First-principles data

CuBi2VO6 in No. 12, same cell size and shape as CuBi2MnO6 / PBEsol+DMFT / theoretical electronic band gap: 0.66 eV
CGe12Si3 in No. 156 / LDA / theoretical electronic band gap: 0.00 eV
Mo2AuC in No. 194, same cell size and shape as Nb2AuC / r2SCAN / intrinsic resistivity at 300 K: 61.6 micro-ohm cm
MgCu in P4/mmm, on the lattice of MgNi / LDA (remark: without LO-TO splitting) / highest optical phonon frequency at Γ: 306 cm^-1
ZnAl2SeTe3 in No. 1, uniaxial [001] strain of -2.25% / r2SCAN / strain energy: 2.781 meV/atom / applied uniaxial stress (σ > 0 for tension): -1.345 GPa
BiGaO3 in Cm / r2SCAN / frequency of the lowest Γ-point optical mode (negative values denote imaginary frequencies): 89.31 cm^-1 / direction-averaged optical dielectric constant: 5.074 / directionally averaged long-wavelength refractive index: 2.252
WPtCu in No. 129 / PBEsol / heat of formation: -0.16 eV/atom
Cs3AuCl2 in No. 139 / rev-vdW-DF2 / heat of formation: -1.52 eV/atom
Y2ScAlN4 in No. 47 / vdW-DF3-opt2 / frequency of the lowest Γ-point optical mode (negative values denote imaginary frequencies): -289.1 cm^-1
double perovskite Ba2ScNbO6 / AK13 / direction-averaged optical dielectric constant: 4.744 / directionally averaged long-wavelength refractive index: 2.178 / birefringence n∥ − n⊥ relative to the optic axis: 0.000
Cs2SnH6 in No. 164 / LDA / heat of formation: -0.18 eV/atom
Sc2Ag2AlGa in No. 38 / rVV10 (remark: doubtful: it includes the strain energy of another functional's geometry) / mixing enthalpy with respect to P-6m2 ScAgGa and P-6m2 ScAgAl: -0.076 meV/atom
davemaoite (CaSiO3) in No. 221, uniaxial [001] strain of +2% / LDA (remark: without LO-TO splitting) / highest optical phonon frequency at Γ: 780 cm^-1
Sn2Sb2Te5 in No. 8 / LDA / theoretical electronic band gap: 0.00 eV
NbTi2InB in No. 123 / HSE06 / frequency of the lowest Γ-point optical mode (negative values denote imaginary frequencies): 131.0 cm^-1
NaCuHgSiS4 in No. 82 / PBEsol / electron effective mass: 0.18 m0
Cs2RbAsF6 in No. 225 / HSE12s+SOC / theoretical electronic band gap: 5.85 eV
Si7C in No. 25, uniaxial [100] strain of -2.4%, laterally clamped / HSE03 / strain energy: 6.530 meV/atom / applied uniaxial stress (σ > 0 for tension): -5.196 GPa
GaAlB2N4 in R3m, at 6 GPa / HSE06 / theoretical direct band gap: 5.154 eV
Ca2In2S5 in No. 164 / HSE06+D3 / atomic volume: 25.2 A^3/atom
V2CGe MAX phase, [1-100], [11-20] shear strain component = +2.25% / HSE06 / theoretical electronic band gap: 0.00 eV [measured: unstrained V2CGe (MAX phase, P63/mmc): band gap 0 eV (a metal, no gap)]
ZrMoS4 in No. 160 / LDA (remark: doubtful: it includes the strain energy of another functional's geometry) / heat of formation: -1.20 eV/atom
Rh3NiGa2 in No. 164, [0001], [11-20] shear strain component = +2.25% / HSE06 / net magnetization: 0.31 Bohr magnetons per atom
Mg2Nb2Zr in No. 139 / r2SCAN / atomic volume: 20.2 A^3/atom
WAu5 in No. 65 / PBEsol / heat of formation: 0.34 eV/atom
IrPt2 in No. 164 / BEEF-vdW / atomic volume: 15.5 A^3/atom
LaCuGa in No. 44, same cell size and shape as LaPdGa / r2SCAN+SOC / near-Fermi-level density of states (DOS, window half-width ≈ 0.4 eV): 0.538 states/eV per atom
B2Ga4As3Sb3 in No. 156 / PBEsol / G_Hill: 32.24 GPa / Hill-averaged Young's modulus: 83.36 GPa / C11: 98.32 GPa / C12: 50.72 GPa / C13: 39.58 GPa / C33: 153.1 GPa
YSc2InN4 in No. 65, (001)-plane biaxial strain: +1% / revTPSS / atomic volume: 12.9 A^3/atom
TaTi2W2Mo in No. 38 / r2SCAN / atomic volume: 16.3 A^3/atom
TiPt2O6 in P-31m / SCAN / theoretical electronic band gap: 1.20 eV
Sc4PSb3 in No. 65 / mBEEF / atomic volume: 23.5 A^3/atom